compound	space group	system	method	nearest-neighbour Ti–P distance, charge state +4 [angstrom]	nearest-neighbour Ti–P distance, charge state +3 [angstrom]	nearest-neighbour Ti–Al distance, charge state +2 [angstrom]	nearest-neighbour Ti–Al distance, charge state +1 [angstrom]
InAl₃P₄	P4̄3m	interstitial Ti (Tiᵢ), ordered phase of the alloy	HSE06	2.33	2.35	2.64	2.60